DFT results

Q: What does rMS-RPBEl give for Ca3SbIBr2 [P4/mmm]?
A: The directionally averaged hole effective mass (harmonic mean) is 0.388 mₑ.

Task: estimate the PBEsol+D3 result for ordered KI0.25Cl1.75 [P1] (remark: doubtful).
Answer: directionally averaged hole effective mass (harmonic mean) 0.808 mₑ

Q: What does r2SCAN+D3(BJ) give for HgZn3Te3S [Cm]?
A: The directionally averaged hole effective mass (harmonic mean) is 0.257 mₑ and the enthalpy of mixing ΔH_mix from the Cm end members HgZn3S4 and HgZn3Te4 is 40.30 meV/atom.

Task: estimate the optB86b-vdW result for CdZn5S4Se2 [P3m1].
Answer: directionally averaged hole effective mass (harmonic mean) 0.417 mₑ

Q: What does r2SCAN+D3(BJ) give for Bi4Te4I3Cl [Cm]?
A: The directionally averaged hole effective mass (harmonic mean) is 0.790 mₑ.

Q: What does vdW-DF-cx give for AgCd2AlSe4 [I-42m]?
A: The directionally averaged hole effective mass (harmonic mean) is 0.299 mₑ.

Task: estimate the DFT (r2SCAN) result for ScNbS4 [P2/c].
Answer: directionally averaged hole effective mass (harmonic mean) 0.251 mₑ

Task: estimate the DFT-LDA result for Rb2HSeI [P21/m].
Answer: directionally averaged hole effective mass (harmonic mean) 1.424 mₑ